{"compound": "an O vacancy with added N near the interface of amorphous SiO2 on amorphous InGaZnO4", "system": "2.2 Å into the amorphous InGaZnO4 from interface 1", "method": "HISS", "remark": "one site in one model; not checked against measurements", "binding energy with respect to atomic N (positive = exothermic binding), q = 0 → 0 [eV]": 3.65, "N binding energy with EF at the conduction band edge of a-InGaZnO4 (free-atom reference, positive = bound) [eV]": 4.87}
{"compound": "oxygen vacancy with incorporated nitrogen near the interface between amorphous Al2O3 and the amorphous InGaZnO4 beneath it", "system": "distance from interface 1 into the amorphous InGaZnO4: 0.2 Å", "method": "DFT-HSE06", "remark": "one site in one model; a lower structure may be missing; not checked against measurements", "N binding energy with EF at the conduction band edge of a-InGaZnO4 (free-atom reference, positive = bound) [eV]": 3.94}